## In2O3 (cubic, Ia-3) with 6.25% Ce occupancy of the In sublattice (1.9×10²¹ cm⁻³), periodic supercell, dopant charge state q = 0, site next to 6 O, undoped r2SCAN cell parameters, site point group 2, SOC not included
r2SCAN meta-GGA results
remark: not checked against measurements; another form is close in energy, and other methods may prefer it; dopant states pin the Fermi level, so the carrier count is an estimate
mean energy of the second-lowest majority-spin Ce f level in the conduction band (above the valence band edge): 4.22 eV
bottom of the second-lowest majority-spin Ce f level in the conduction band (above the valence band edge): 3.91 eV
top of the second-lowest majority-spin Ce f level in the conduction band (above the valence band edge): 4.64 eV
filling of the second-lowest majority-spin Ce f level in the conduction band: 0.0 %
share on Ce of the second-lowest majority-spin Ce f level in the conduction band: 89 %